DFT results

formula	system	functional	lattice constant a [Å]	lattice constant c [Å]	mean distance from the doped site to its 3 nearest neighbours [Å]	change in volume per atom [%]
hexagonal yttrium disilicide	Cu on the Si site, 1 out of 16	DFT (r2SCAN)	4.048	4.001	2.294	-1.171